Simulation summary

We ran r2SCAN + spin-orbit coupling on InZr2P3O12 in No. 167 and found that its energy separation of the spin-split valence bands is 0.00 meV, its spin-splitting parameter α of the valence band is 0.00 eV Å, its CB spin splitting is 0.00 meV and its spin-splitting parameter α of the conduction band is 0.00 eV Å.
We ran DFT-r2SCAN on NbIr2Cu in I4/mmm and found that its DOS(EF) is 0.52 per eV per atom.
We ran r2SCAN+U on Co3Rb8O8 in No. 12 and found that its mean Rb Bader volume is 28.0 Å^3, its mean Co Bader volume is 19.7 Å^3 and its mean O Bader volume is 19.6 Å^3.
When GaMnV6 in No. 200 is calculated with DFT-r2SCAN (remark: metallic, and in good metals electrons carry most of the heat), the ratio of bulk modulus to shear modulus is 1.72, the P-wave velocity VP is 6.61 km s⁻¹, the transverse speed of sound is 3.78 km s⁻¹, the mean sound speed is 4.20 km s⁻¹, the Debye temperature TD is 530 K and the κL,min is 1.4 W/m-K.